Calculated properties

[HLE16] AlHg2CuS4 (space group I-4, no. 82): computed largest gap near E_F = 1.363 eV, computed E_LUMO − E_HOMO = 1.363 eV